## Ca₄Ge₃Si [Pm, No. 6], partner: GaN(10-10), face: (2 1 0)
PBEsol with HSE06's edges results
ΦBn on GaN(101̄0) (PBEsol, HSE06 band edges): 1.26 eV
p-type Schottky barrier height on GaN(101̄0) (PBEsol with HSE06 band edges): 1.93 eV